* rhombohedral NiBiO3 in R3c, No. 161: PET-OMAD-S (machine-learned potential) C44 51.13 GPa, Voigt-Reuss-Hill Poisson ratio ν_VRH 0.343, isotropic aggregate VP 4.676 km s⁻¹, speed of sound (shear waves, polycrystal) 2.285 km s⁻¹, Debye temperature (elastic) 342.4 K